DFT results

[r²SCAN+rVV10] PbAgTl2Br6 (P21/c, no. 14): principal EFG component V_zz at the Tl site = -3.53 ×10²¹ V/m², EFG asymmetry parameter η at the Tl site = 0.43, principal EFG component V_zz at the Ag site = -1.34 ×10²¹ V/m², EFG asymmetry parameter η at the Ag site = 0.50, principal EFG component V_zz at the Pb site = 2.64 ×10²¹ V/m², EFG asymmetry parameter η at the Pb site = 0.90
[r²SCAN+U] MnMg30CaO32 (P4/mmm, no. 123): principal EFG component V_zz at the Ca site = 0.21 ×10²¹ V/m², EFG asymmetry parameter η at the Ca site = 0.00, absolute value of the nuclear quadrupole coupling constant of calcium = 0.207 MHz, position of the highest-frequency peak in the calcium NQR spectrum = 0.044 MHz, principal EFG component V_zz at the Mn site = 0.78 ×10²¹ V/m², EFG asymmetry parameter η at the Mn site = 0.00
[r²SCAN] BaSi2O5 (Pnma): principal EFG component V_zz at the Ba site = 12.5 ×10²¹ V/m², EFG asymmetry parameter η at the Ba site = 0.85, absolute value of the nuclear quadrupole coupling constant of barium = 71.1 MHz, position of the highest-frequency peak in the barium NQR spectrum = 39.6 MHz, principal EFG component V_zz at the Si site = -3.53 ×10²¹ V/m², EFG asymmetry parameter η at the Si site = 0.72
[r²SCAN] CrB-type strontium monosilicide (Cmcm, no. 63): principal EFG component V_zz at the Sr site = -1.54 ×10²¹ V/m², EFG asymmetry parameter η at the Sr site = 0.71, absolute value of the nuclear quadrupole coupling constant of strontium = 11.4 MHz, position of the highest-frequency peak in the strontium NQR spectrum = 1.81 MHz, principal EFG component V_zz at the Si site = -3.53 ×10²¹ V/m², EFG asymmetry parameter η at the Si site = 0.90
[r²SCAN+rVV10] 2H-tungsten diselenide (P63/mmc, no. 194): principal EFG component V_zz at the W site = -17.4 ×10²¹ V/m², EFG asymmetry parameter η at the W site = 0.00, principal EFG component V_zz at the Se site = -8.45 ×10²¹ V/m², EFG asymmetry parameter η at the Se site = 0.00
[r²SCAN] BaPtO2 (Cmcm): principal EFG component V_zz at the Ba site = -22.8 ×10²¹ V/m², EFG asymmetry parameter η at the Ba site = 0.87, absolute value of the nuclear quadrupole coupling constant of barium = 130 MHz, position of the highest-frequency peak in the barium NQR spectrum = 72.8 MHz, principal EFG component V_zz at the O site = -12.3 ×10²¹ V/m², EFG asymmetry parameter η at the O site = 0.17
[r²SCAN] CrCuSrSe3 (Cmcm, no. 63): principal EFG component V_zz at the Sr site = 0.78 ×10²¹ V/m², EFG asymmetry parameter η at the Sr site = 0.93, absolute value of the nuclear quadrupole coupling constant of strontium = 5.74 MHz, position of the highest-frequency peak in the strontium NQR spectrum = 0.886 MHz, principal EFG component V_zz at the Cu site = 1.08 ×10²¹ V/m², EFG asymmetry parameter η at the Cu site = 0.11
[r²SCAN] Ti10Si3Sb3 (P-62m): principal EFG component V_zz at the Si site = 3.25 ×10²¹ V/m², EFG asymmetry parameter η at the Si site = 0.84, principal EFG component V_zz at the Sb site = -12.4 ×10²¹ V/m², EFG asymmetry parameter η at the Sb site = 0.99, absolute value of the nuclear quadrupole coupling constant of antimony = 163 MHz, position of the highest-frequency peak in the antimony NQR spectrum = 43.2 MHz
[r²SCAN+rVV10] GaMnSe3 (Cmc21, no. 36): principal EFG component V_zz at the Mn site = 0.97 ×10²¹ V/m², EFG asymmetry parameter η at the Mn site = 0.24, absolute value of the nuclear quadrupole coupling constant of manganese = 7.74 MHz, position of the highest-frequency peak in the manganese NQR spectrum = 2.30 MHz, principal EFG component V_zz at the Ga site = 3.17 ×10²¹ V/m², EFG asymmetry parameter η at the Ga site = 0.75
[r²SCAN] V4Mn2Zn3C3 (C2/c): principal EFG component V_zz at the Mn site = -1.04 ×10²¹ V/m², EFG asymmetry parameter η at the Mn site = 0.97, absolute value of the nuclear quadrupole coupling constant of manganese = 8.32 MHz, position of the highest-frequency peak in the manganese NQR spectrum = 2.21 MHz
[r²SCAN] RuNiZrSc (Pmmm, no. 47): principal EFG component V_zz at the Sc site = -1.69 ×10²¹ V/m², EFG asymmetry parameter η at the Sc site = 0.87, absolute value of the nuclear quadrupole coupling constant of scandium = 8.98 MHz, position of the highest-frequency peak in the scandium NQR spectrum = 1.77 MHz, principal EFG component V_zz at the Zr site = 3.77 ×10²¹ V/m², EFG asymmetry parameter η at the Zr site = 0.18
[r²SCAN] Cu4Sc3Ge2Si2 (Immm, no. 71): principal EFG component V_zz at the Cu site = -1.63 ×10²¹ V/m², EFG asymmetry parameter η at the Cu site = 0.52, absolute value of the nuclear quadrupole coupling constant of copper = 8.67 MHz, position of the highest-frequency peak in the copper NQR spectrum = 4.53 MHz, principal EFG component V_zz at the Ge site = 7.58 ×10²¹ V/m², EFG asymmetry parameter η at the Ge site = 0.39